| Crystal | System | Functional | Remark | Result |
|---|---|---|---|---|
| α-cristobalite SiO2(101) with 4.9 single silanols per nm² | band of the rock of CH3 bonded to In (mixed with the motion of the slab's own bonds; 4 modes per cell) at the reacting site after the step O-H* + InMe3 → O-InMe2* + CH4, 1.6 nm² cell | DFT (PBEsol) | not checked against measurements; the product may have lower forms; less sure, as it couples to atoms that were held | IR intensity per cell from the dynamic dipole normal to the surface 79 km/mol |
| Si(110), with one H on each top Si atom | band of the Si-H stretch of SiH bonded to three Si (3 modes per cell) at the reacting site before the step Si-H* + SiMe3(NMe2) → Si-SiMe3* + HNMe2, 1.3 nm² cell | DFT (PBEsol) | not checked against measurements; rough, from few k-points | in-plane IR intensity per cell (x + y) 190 km/mol |
| surface-hydroxylated α-Al2O3(0001) with bridge-bonded OH at an areal density of 15.3 nm⁻² | band of the antisymmetric Si-H stretch of SiH3 bonded to O (2 modes per cell) at the reacting site after the step O-H* + SiH3(NSi2H6) → O-SiH3* + disilazane, 1.4 nm² cell | DFT (PBEsol) | not checked against measurements; the product may have lower forms | IR intensity per cell from the dynamic dipole normal to the surface 5.1 km/mol |
| Ge(100)-(2×1), with one OH and one H on each dimer, and every OH on the same side of the row | band of the C-H stretch of CH2 bonded to C and N (the higher in wavenumber of 2 such; one mode per cell) at the reacting site after the step O-H* + Hf(NEtMe)4 → O-Hf(NEtMe)3* + HNEtMe, 1.3 nm² cell | DFT (PBEsol) | not checked against measurements; the product may have lower forms | IR intensity per cell from the dynamic dipole normal to the surface 1.5 km/mol |
| β-Si3N4(0001) with 6.0 NH2 and 6.0 NH per nm² | band of the Si-N stretch of NH2 bonded to Si (mixed with the motion of the slab's own bonds; 2 modes per cell) at the reacting site before the step N-H* + SiMe2(NMe2)2 → N-SiMe(NMe2)2* + CH4, 1.5 nm² cell | DFT (PBEsol) | not checked against measurements; rough, from few k-points | in-plane IR intensity per cell (x + y) 250 km/mol |
| GaN(10-10) passivated with one NH2 group on every outermost Ga and one H atom on every outermost N | band of the bend of NH bonded to three Ga (12 modes per cell), 1.0 nm² cell | rev-vdW-DF2 | not checked against measurements | IR intensity per cell from the dynamic dipole normal to the surface 0.5 km/mol |
| hydroxylated m-HfO2(-111) surface (OH coverage: 2.3 nm⁻² terminal, 2.3 nm⁻² bridging) | band of the bend of OH bonded to Hf (one mode per cell) at the reacting site before the step (O)2HfCl2* + H2O → (O)2HfCl(OH)* + HCl (earlier: HfCl4 binds at O-H and loses Cl as HCl, then the grafted group loses Cl as HCl to another O-H), 1.3 nm² cell | r2SCAN+rVV10 | not checked against measurements | IR intensity per cell from the dynamic dipole normal to the surface 2.9 km/mol |
| uncovered (0001) face of ruthenium | band of the Ru-C stretch of CH bonded to two C and Ru (mixed with the Ru-N stretch of NH bonded to C and Ru; the lower in wavenumber of 2 such; one mode per cell) at the reacting site after the step aniline → NHPh* + H* (aniline dissociates at a bond to H), 1.0 nm² cell | rev-vdW-DF2 | not checked against measurements; the product may have lower forms | IR intensity per cell from the dynamic dipole normal to the surface 2.5 km/mol |